First-principles data

Crystal & Symmetry & System & Functional & Remark & Result \\
\hline
orthorhombic LaTiO$_{3}$ & - & (100) surface plane, 5.6 Å film & r²SCAN+D3(BJ)-ATM & - & mean density of states in a window of roughly ±0.2 eV centred on E$_{F}$ 0.490 states/eV per atom \\
Hf$_{3}$TiNb$_{2}$CoSb$_{2}$ & Amm2, orthorhombic & - & DFT (PBEsol) & - & B$_{0}$ 150 GPa \\
NbNi2 & P63/mmc & neutral Ni vacancy (site 2 of 2), 36-atom cell, Ni-rich & DFT (r2SCAN) & - & energy of formation 2.09 eV \\
Zr2S & P63/mmc & Sn substituting for Zr, 1 in 16 & OFR2 & doubtful: it includes the strain energy of another functional's geometry & substitution energy 0.96 eV \\
Sc$_{5}$Sb$_{4}$S & I4/mmm, tetragonal & (110) surface plane, 8.6 Å film & hybrid DFT (HSE06) & doubtful: it includes the strain energy of another functional's geometry & specific surface energy 0.51 J/m^2 \\
Zr$_{3}$In$_{2}$Al & P4/mmm, tetragonal & Sn-for-Al substitution, 1 in 4 & DFT (r2SCAN) & - & lattice parameter along the a axis 3.112 Å; lattice parameter c 13.17 Å; doped-site bond distance d$_{avg}$, averaged over the 12 nearest neighbours 3.052 Å; atomic volume change ΔΩ/Ω$_{0}$ 1.060 % \\
BaSr$_{2}$RhO$_{5}$ & Immm, orthorhombic & - & DFT (PBEsol) & doubtful & volume per atom 14.7 Å³ per atom \\
Mg2NiAu4 & I4/mmm & neutral Ni-on-Au antisite, 28-atom cell & SOGGA & - & mean density of states in a window of roughly ±0.4 eV centred on E$_{F}$ 0.332 states/eV per atom \\
Sc$_{3}$ZrO$_{6}$ & P2$_{1}$/m, monoclinic & N-for-O substitution (site 2 of 6), 1 in 24 & DFT (r2SCAN) & - & substitution energy 2.93 eV \\
WMo & Amm2, orthorhombic & neutral antisite Mo on the W sublattice (site 3 of 3), 36-atom cell & hybrid DFT (HSE06) & - & mean density of states in a window of roughly ±0.4 eV centred on E$_{F}$ 0.428 states/eV per atom \\
Ag$_{4}$CuIn$_{3}$ & P3m1, trigonal & (11$\bar{2}$0) surface plane, 6.1 Å film & DFT (LDA) & doubtful: it includes the strain energy of another functional's geometry & specific surface energy 0.92 J/m^2 \\
Hf$_{2}$ZrC$_{3}$ & P$\bar{3}$m1, trigonal & - & HISS & - & mean density of states in a window of roughly ±0.4 eV centred on E$_{F}$ 0.094 states/eV per atom \\
PbBAsO5 & P31 & neutral B interstitial, 24-atom cell & DFT (r2SCAN) & - & total magnetization of the cell 1 μ_B; largest atomic spin magnetic moment 0.282 μ_B \\
sulvanite-type Cu$_{3}$TaTe$_{4}$ & - & P-for-Te substitution, 1 in 16 & DFT (r2SCAN) & - & substitution energy 0.89 eV \\
Y$_{2}$TaNbSi$_{2}$ & P$\bar{4}$m2, tetragonal & - & DFT (LDA) & - & mean density of states in a window of roughly ±0.4 eV centred on E$_{F}$ 0.791 states/eV per atom \\
BaAuSn & Imm2 & (100) surface, 4.9 Å film & DFT (PBEsol) & - & specific surface energy 0.69 J/m^2 \\
Mn$_{2}$Co$_{8}$Al$_{5}$In & P2/m, monoclinic & - & HISS & doubtful: it includes the strain energy of another functional's geometry & energy relative to the composition-weighted average of MnCo$_{4}$In$_{3}$ and MnCo$_{4}$Al$_{3}$ in their R$\bar{3}$m forms 16.34 meV atom⁻¹ \\
Fe4CoNi2 & Fmm2 & - & DFT (r2SCAN) & - & mean density of states in a window of roughly ±0.4 eV centred on E$_{F}$ 0.727 states/eV per atom; spin polarization around the Fermi energy -61.67 %; largest atomic spin magnetic moment 2.921 μ_B \\
Hf6C3N2O & C2/m & (100) surface, 6.8 Å film & hybrid DFT (HSE06) & - & mean density of states in a window of roughly ±0.2 eV centred on E$_{F}$ 0.155 states/eV per atom \\
TiMnGa$_{4}$ & P4/mmm, tetragonal & Hf-for-Ti substitution, 1 in 4 & DFT (PBEsol) & - & substitution energy 0.67 eV \\
Cd2Zn2S3Se & Amm2 & - & DFT (r2SCAN) & - & lattice parameter along the a axis 3.990 Å; b 8.037 Å; lattice parameter c 11.53 Å \\
SrRh$_{2}$As$_{2}$ & P2$_{1}$/c, monoclinic & (001) surface plane, 8.4 Å film & DFT (r2SCAN) & - & mean NN distance 2.551 Å; slab thickness between the outermost nuclei 6.652 Å; separation of the closest pair of atoms 2.346 Å \\
AsP$_{5}$ & - & sheet & LAK & - & calculated width of the largest electronic gap close to E$_{F}$ 1.415 eV; calculated highest occupied to lowest unoccupied eigenvalue gap 1.415 eV \\
Al$_{2}$S$_{3}$ & C2/m, monoclinic & (100) surface plane, 14.9 Å film & TM & doubtful: it includes the strain energy of another functional's geometry & specific surface energy 0.35 J/m^2 \\